Calculated properties

compound & system & method & remark & result \\
\hline
amorphous SiO2 surface bearing 4.1 OH groups per nm² & reaction [C6H4N3]* + RuO4 → [C6H4N3]O2RuO2* at a full inhibitor layer of benzotriazole (bound by benzotriazole + OH* → C6H4N3* + H2O; 2.1 per nm²), 1.45 nm² periodic slab, gas held at 10 Pa & transition-state theory on r2SCAN+rVV10 & not checked against measurements; one patch of a glass that a learned potential made; the product can fall back, so it assumes a further step that takes 1 s; the slab has a lower form; with estimated vibrations & common logarithm of the net per-site reaction rate in s⁻¹ at 150 °C, competition from other reactions ignored -1.8; common logarithm of the net per-site reaction rate in s⁻¹ at 250 °C, competition from other reactions ignored -3.7; common logarithm of the net per-site reaction rate in s⁻¹ at 350 °C, competition from other reactions ignored -5.0 \\
bare Ru(0001) & reaction Ru(EtCp)2 → C14H17Ru* + H* (by C-H scission; Ru(EtCp)2 = bis(ethylcyclopentadienyl)ruthenium) at a full inhibitor layer of diethyl sulfide (bound by Et2S → C2H5S* + C2H5*; 2.5 per nm²), less one molecule per cell,, 1.57 nm² cell, gas at 10 Pa & transition-state theory on rev-vdW-DF2//r2SCAN+rVV10 & not checked against measurements; an unconfirmed saddle; assumes that the H is carried off; the inhibitors move aside, over an unknown barrier; with estimated vibrations & common logarithm of the net per-site reaction rate in s⁻¹ at 150 °C, competition from other reactions ignored 2.7; common logarithm of the net per-site reaction rate in s⁻¹ at 250 °C, competition from other reactions ignored 1.9; common logarithm of the net per-site reaction rate in s⁻¹ at 350 °C, competition from other reactions ignored 1.4 \\
amorphous Si3N4 surface with 4.3 NH2 nm⁻² and 4.3 NH nm⁻² & reaction Ru(C6H6)(chd) → Ru(C6H6)* + chd (Ru(C6H6)(chd) = (benzene)(1,3-cyclohexadiene)ruthenium) at a full inhibitor layer of acetic acid (bound by AcOH + NH2* → C2H3O2* + NH3; 4.3 per nm²), less one molecule per cell,, 1.16 nm² periodic slab, gas held at 10 Pa & transition-state theory on optB88-vdW//r2SCAN+rVV10 & not checked against measurements; from a constrained structure, not a true saddle; its edge-sharing tetrahedra may be unusually reactive; one patch of a glass that a learned potential made; the constraint may raise the top; the slab has a lower form; with estimated vibrations & common logarithm of the net per-site reaction rate in s⁻¹ at 150 °C, competition from other reactions ignored -28.6; common logarithm of the net per-site reaction rate in s⁻¹ at 250 °C, competition from other reactions ignored -23.3; common logarithm of the net per-site reaction rate in s⁻¹ at 350 °C, competition from other reactions ignored -19.7 \\
bare W(110) & reaction [I]* + HfCp(NMe2)3 → NMe2* + [I]Hf(C5H5)(NMe2)2 (HfCp(NMe2)3 = (cyclopentadienyl)tris(dimethylamido)hafnium) at a full inhibitor layer of iodoethane (bound by EtI → C2H4* + I* + ½ H2; 2.7 per nm²), 1.48 nm² cell, gas at 10 Pa & transition-state theory on optB88-vdW//r2SCAN+rVV10 & not checked against measurements; with estimated vibrations & common logarithm of the net per-site reaction rate in s⁻¹ at 150 °C, competition from other reactions ignored -17.7; common logarithm of the net per-site reaction rate in s⁻¹ at 250 °C, competition from other reactions ignored -15.7; common logarithm of the net per-site reaction rate in s⁻¹ at 350 °C, competition from other reactions ignored -14.3 \\
amorphous HfO2 surface bearing 6.7 OH groups per nm² & reaction O-H* + HfCp2Me2 → O-Hf(C5H5)Me2* + CpH (HfCp2Me2 = bis(cyclopentadienyl)dimethylhafnium) at a full inhibitor layer of acetylacetone (enol) (bound by Hacac + OH* → C5H7O2* + H2O; 3.3 per nm²), 1.19 nm² periodic slab, gas held at 10 Pa & transition-state theory on HSE06-D3(BJ)//r2SCAN+rVV10 & not checked against measurements; from a constrained structure, not a true saddle; one patch of a glass that a learned potential made; the final products' energy is unknown; with estimated vibrations & common logarithm of the net per-site reaction rate in s⁻¹ at 150 °C, competition from other reactions ignored -45.3; common logarithm of the net per-site reaction rate in s⁻¹ at 250 °C, competition from other reactions ignored -37.2; common logarithm of the net per-site reaction rate in s⁻¹ at 350 °C, competition from other reactions ignored -31.6 \\
amorphous Al2O3 surface bearing 7.2 OH groups per nm² & reaction O-H* + MoO2Cl2 → O-MoO2Cl* + HCl at a full inhibitor layer of 1,2-ethanedithiol (bound by ethanedithiol + OH* → C2H5S2* + H2O; 2.7 per nm²), less one molecule per cell,, 1.11 nm² periodic slab, gas held at 10 Pa & transition-state theory on r2SCAN+rVV10 & not checked against measurements; one patch of a glass that a learned potential made; the slab has a lower form; with estimated vibrations & common logarithm of the net per-site reaction rate in s⁻¹ at 250 °C, competition from other reactions ignored 2.3; common logarithm of the net per-site reaction rate in s⁻¹ at 400 °C, competition from other reactions ignored 1.5; common logarithm of the net per-site reaction rate in s⁻¹ at 550 °C, competition from other reactions ignored 1.0 \\
Cu2O(100) with a bridging OH density of 5.6 nm⁻², as a model of the native oxide on Cu & reaction [C4H12NSi]* + Ru(tmm)(CO)3 → [C4H12NSi]Ru(tmm)(CO)2* + CO (Ru(tmm)(CO)3 = tricarbonyl(trimethylenemethane)ruthenium) at a full inhibitor layer of bis(dimethylamino)dimethylsilane (bound by SiMe2(NMe2)2 + H* → SiC4H12N* + C2H7N; 1.4 per nm²), less one molecule per cell,, 1.43 nm² periodic slab, gas held at 10 Pa & transition-state theory on r2SCAN+rVV10 & not checked against measurements; an unconfirmed saddle; with estimated vibrations & common logarithm of the net per-site reaction rate in s⁻¹ at 150 °C, competition from other reactions ignored -19.0; common logarithm of the net per-site reaction rate in s⁻¹ at 250 °C, competition from other reactions ignored -15.5; common logarithm of the net per-site reaction rate in s⁻¹ at 350 °C, competition from other reactions ignored -13.1 \\